DFT results

[r²SCAN] hexagonal La2O3 in P-3m1, Cr on La's site, net spin 1 μB at charge +4 and 0 μB at charge +3 (remark: one charge would lose its carrier to a band; the host also self-traps holes; such energies were too low in their lab check): vertical photoionization energy (hole release from charge +4) = 0.45 eV
[DD-r²SCAN] monoclinic HfO2 in P21/c, (La_{Hf} + Cu_{i}) complex, energetically preferred configuration in each charge state (remark: not checked against measurements): relaxation volume (charge +1, Fermi level at the valence band top) = 20.7 Å³, relaxation volume (charge +1, Fermi level at the conduction band bottom) = 22.0 Å³
[optB88-vdW//rev-vdW-DF2] 1,3-CHD/Ir(100), chd: 1,3-cyclohexadiene (remark: the same calculation in rev-vdW-DF2 missed its lab check): adsorption energy (negative if bound) = -2.84 eV, formation energy (against CH4(g) and H2(g)) = 3.66 eV
[r²SCAN+rVV10] shorted capacitor of tetragonal (P4mm) BaTiO3 (001) between Ru(0001) electrodes, 11 cation planes thick, ending in TiO2, hcp Ru strained to fit the film, abrupt single-domain model (remark: not checked against measurements; carriers spilled into the film in r2SCAN+rVV10, so barriers and fields reflect a pinned band edge, not the interface): out-of-plane polarization in the film's middle as a share of the bulk's = 49 %
[r²SCAN+rVV10//rev-vdW-DF2] Cu(dmap)2 adsorbed on Al-terminated θ-CuAl2(001), dmap: 1-dimethylamino-2-propoxide (remark: the same calculation in rev-vdW-DF2 missed its lab check on binding energies; a bond is so stretched that an adsorbate may be little more than its pieces): harmonic free energy of adsorption at 10 Pa (200 °C) = -3.47 eV, harmonic free energy of adsorption at 10 Pa (300 °C) = -3.15 eV, harmonic free energy of adsorption at 10 Pa (400 °C) = -2.84 eV
[PBEsol + Kubo-Greenwood] YSi in Cmcm, random substitution of silicon by yttrium, concentration 12% on the silicon sublattice, 6.2 per 100 sites overall, frozen ions, orientationally averaged: residual resistivity = 176 μΩ cm, residual resistivity per defect concentration = 28 μΩ cm per % of sites
[r²SCAN+rVV10] (101) surface of α-cristobalite SiO2 with 4.9 Q³ silanols/nm², band of the Si-O stretch of O bonded to Hf and Si (one mode per cell) at the reacting site after the step O-H* + Hf(MeCp)2Me(OMe) → O-Hf(MeCp)2(OMe)* + CH4, 1.6 nm² surface cell (remark: not checked against measurements; the product may have lower forms): infrared intensity (per cell, field normal to the surface) = 210 km/mol
[r²SCAN] cubic In2O3, (F_{O} + V_{In}) complex, 6-fold O-coordinated In site, mean distance 2.19 Å, total magnetic moment 1 μB for q = -1 and 0 μB for q = -2 (remark: one charge is never the lowest (negative U); the host also self-traps holes; such energies were too low in their lab check): vertical emission energy if radiative (hole capture at charge -2) = 0.51 eV
[r²SCAN-D4//ωB97X-D3(BJ)] the gas-phase dissociative ionization e⁻ + Ga(NMe2)3 → Ga(NMe2)2 + NMe2⁺ (rearranged) + 2 e⁻ (remark: not checked against measurements): thermochemical threshold energy at 0 K = 8.83 eV
[RPBE on rescaled r²SCAN geometries] Re in P63/mmc, C_{i} defect, ground-state site, C–Re coordination number 6, carbon uptake from CH4 with H2 evolution (remark: the same calculation in r2SCAN missed its lab check on heats of solution): solution energy (without zero-point energy) = 1.62 eV, solution energy (with zero-point energy from r2SCAN) = 1.10 eV
[r²SCAN ΔSCF on r²SCAN+rVV10 geometries] bare InP(110), surface In atom (bonded to 2 P, and to N of the adsorbate; 0.7 Å below the adsorbate-free surface's top heavy atom) beside reacted NF3 (split into N (on In and P), 2 × F (on P) and F (on In)), coverage 0.68 per nm² (remark: its lab check passed, but had no case like this; other products may be lower): core-level In 3d5/2 binding-energy shift (relative to the substrate's own line) = 0.78 eV, initial-state part of the In 3d5/2 shift (relative to the substrate's own line) = 0.48 eV, final-state (screening) part of the In 3d5/2 shift (relative to the substrate's own line) = 0.30 eV
[HSE06 band edges on the r²SCAN+rVV10 line-up] shorted Hf0.5Zr0.5O2-based FeCAP (Pca21 phase, (001) orientation) with CoSi2(001) electrodes terminated by silicon, 8 cation planes thick, ordered alloy, fluorite-type CoSi2 strained to fit the film, abrupt single-domain model, polarization counted from cubic fluorite, with 1/2 N added for each outermost cation at its top interface, polarized toward the top interface (remark: this method missed its lab check; the electrode is strained by up to 5.1%): electron barrier (interface that the polarization points away from) = 1.88 eV, electron barrier (interface that the polarization points toward) = 1.41 eV, hole barrier (interface that the polarization points away from) = 3.87 eV, hole barrier (interface that the polarization points toward) = 4.34 eV
[PBEsol ΔSCF on r²SCAN+rVV10 geometries] bare, unpassivated (101) surface of the anatase polymorph of TiO2, B atom (bonded to 3 F, and to O of the surface) of intact adsorbed BF3, adsorbed at a surface density of 0.86 × 10¹⁴ per cm² (remark: not checked against measurements): core-level B 1s binding-energy shift (relative to B bonded to 3 F in gaseous BF3) = -3.83 eV
[RPBE] SiO2 on Si(001) (model 3), Si dangling bond (backed by three Si, a centre of the Pb family) near the interface, 0.9 Å into the Si from interface 1, total charge 0, reaction: Si-H + H2O → Si-OH + H2 (remark: one path at one site in one model; not checked against measurements): energy of the transition state relative to the neutral passivated site alone and H2O in the gas = 1.85 eV, energy of the final state relative to the neutral passivated site alone and H2O in the gas = 0.16 eV
[r²SCAN] Al2O3 (10-11) surface in R-3c, corundum-type structure, 15.7 Å slab, with a stepped cut in a cell of 5.13 × 8.46 Å at 95°, for the O atom 0.17 Å below the outermost atom: Bader charge = -1.61 e, shortest O-Al distance = 1.702 Å
[r²SCAN] AlSc in Pm-3m, Ar_{i} defect, most favorable site, Ar coordination: 2 Al + 4 Sc, host Al off-lattice (remark: rough, from a coarse k-mesh): relaxation volume = 29.3 Å³
[RPBE] asymmetric CSL grain boundary in bcc W (Σ = 27, 35.4°, (1 -4 1)/(-11 -4 5)) with an C interstitial, site 55 of 77, sorted from most to least stable with an ML potential, 0.78 solute atoms nm⁻² (remark: not checked against measurements; may depend on the cell's size): segregation energy from its most stable site in bulk W (negative if bound) = -0.78 eV
[HSE] monoclinic ZrO2, (Ge_{Zr} + Si_{Zr}) complex, charge -1, spin 1/2, about C1 symmetry, nucleus: O with 3 Zr at 2.15 to 2.29 Å and 1 Ge at 2.36 Å, 2.36 Å from the atom with the most spin (remark: this charge is never the stable one): principal ¹⁷O hyperfine value (smallest in size) = -42.9 MHz, principal ¹⁷O hyperfine value (middle in size) = -43.0 MHz, principal ¹⁷O hyperfine value (largest in size) = -85.4 MHz, core-polarization part of the isotropic ¹⁷O hyperfine coupling = 11.3 MHz
[HSE06 (partly with r²SCAN force constants) + T-matrix] wurtzite InN in P63mc, F_{N} defect, q = +2 (remark: not checked against measurements; the defect's scattering is probably a little low; a charged defect's resonance can depend on the cell's size): lowest resonant phonon-scattering frequency (sharp or broad, from the scattering phase shifts) = 2.2 THz
[r²SCAN+rVV10] 2×1-reconstructed silicon (100) surface with each dimer capped by one OH and one H, every OH at the same end along the row, reaction O-H* + O-SiH3* → (O)2SiH2* + H2 (later ligand exchange; following O-H* + SiH3(NiPr2) → O-SiH3* + HNiPr2; the grafted Si is bonded to one O of the surface), cell area 1.18 nm²: H-H distance at the transition state (a bond that the reaction forms) = 1.15 Å, Si-O distance at the transition state (a bond that the reaction forms) = 1.87 Å, O-H distance at the transition state (a bond that the reaction breaks) = 1.13 Å, Si-H distance at the transition state (a bond that the reaction breaks) = 1.70 Å, lower bound on the transition state's imaginary frequency = 1187 cm-1
[HSE06 on r²SCAN geometries] non-crystalline In-Ga oxide of metal composition In:Ga = 1:2, Ga atom (neighbours O at 1.80, 1.93 and 1.97 Å; nearest metal Ga at 2.90 Å; 1.71 Å from the defect) with the most spin in its sphere at an O vacancy with one H 2.4 Å away (charge 0; as H on metal; the missing O was bonded to 2 In and 1 Ga; the metals nearest to the vacant site are Ga at 1.7 Å, In at 2.0 Å, In at 2.6 Å, In at 3.1 Å and Ga at 3.5 Å) (remark: a learned potential made the glass; this form is never the stable one in HSE06): net s spin on the atom (in its PAW sphere) = 0.171 electrons, net p spin on the atom (in its PAW sphere) = 0.125 electrons, net d spin on the atom (in its PAW sphere) = 0.004 electrons
[r²SCAN+rVV10] (001)-oriented polar orthorhombic HfO2 (space group Pca2_1) between short-circuited hafnium-terminated HfN(111) electrodes, thickness: 8 cation planes, electrodes: HfN (B1) strained to the film, model: abrupt single-domain, P reference: cubic fluorite (remark: not checked against measurements): mean out-of-plane polar cation-anion offset in the bulk = 0.29 Å
[rev-vdW-DF2] surface Al(CH3)2Cl splitting into Al(CH3)Cl and CH3, all adsorbed, on Al/Co-terminated CoAl(110) precovered with 6.6 CO per nm², supercell area of 0.91 nm² (remark: this method missed its lab check on clean surfaces' barriers; the saddle has no imaginary mode on a rigid slab; the layer rearranges into a higher form than its reference, and a lower one may exist): activation barrier from the adsorbed reactant = 0.27 eV, energy of the transition state relative to the gas-phase reactant = -0.76 eV
[r²SCAN+rVV10//rev-vdW-DF2] N2H4* → NH2NH* + H* on Mo(321) already carrying 6.3 × 10¹⁴ Br adatoms/cm², supercell area of 1.11 nm² (remark: not checked against measurements): reaction energy (each species adsorbed separately) = -0.93 eV